Simulation summary

compound	space group	system	theory	slip vector length [Å]
cadmium selenide	F-43m, cubic	γ-line for a rigid shift of 1/2[1-10] on the (110) plane	r2SCAN	4.337
rhodium aluminide	Pm-3m, cubic	glide by [001] on the (110) slip plane	r2SCAN	2.979
lead selenide	Fm-3m, cubic	γ-line for a rigid shift of 1/2[1-10] on the (110) plane	r2SCAN	4.369
silicon carbide	P63mc, hexagonal	γ-line for a rigid shift of 1/3[1-100] on the (0001) plane, in the glide set	r2SCAN	1.776
germanium dioxide	P42/mnm, tetragonal	glide by [001] on the (110) slip plane, between atomic planes 0.70 Å apart	r2SCAN	2.870
gallium phosphide	F-43m, cubic	γ-line for a rigid shift of 1/6[11-2] on the (111) plane, in the glide set, beside an intrinsic fault, as in twinning	r2SCAN	2.226
TiN	Fm-3m	slip by 1/2[1-10] on (110), under 3% compressive strain along the plane's normal, counting the work against that constant stress	r2SCAN	2.993
palladium monogermanide	Pnma, orthorhombic	glide by [001] on the (010) slip plane, between atomic planes 1.78 Å apart, axes b < a < c	r2SCAN	6.281
zinc selenide	F-43m, cubic	γ-line for a rigid shift of 1/6[11-2] on the (111) plane, in the glide set, under 2% tensile biaxial strain in the plane	r2SCAN	2.360
tungsten disilicide	I4/mmm, tetragonal	γ-line for a rigid shift of 1/2[1-11] on the (110) plane, between atomic planes 2.20 Å apart, under 3% compressive strain along the plane's normal, counting the work against that constant stress	r2SCAN	4.514
Zr	P63/mmc	slip by 1/3[1-100] on (0001), under 2% compressive biaxial strain in the plane	r2SCAN	1.836
purple plague	Fm-3m, cubic	γ-line for a rigid shift of 1/2[1-10] on the (111) plane, between atomic planes 1.74 Å apart	r2SCAN	4.251
palladium	Fm-3m, cubic	γ-line for a rigid shift of 1/6[11-2] on the (111) plane, under 2% tensile biaxial strain in the plane	r2SCAN	1.628
zirconium nitride	Fm-3m, cubic	γ-line for a rigid shift of 1/2[1-10] on the (111) plane	r2SCAN	3.243
osmium	P63/mmc, hexagonal	γ-line for a rigid shift of 1/3[-12-10] on the (10-10) plane, under 2% tensile biaxial strain in the plane	r2SCAN	2.793
AlAs	F-43m	slip by 1/2[1-10] on (111), in the shuffle set, with 2×10²⁰ free electrons per cm³	r2SCAN	4.016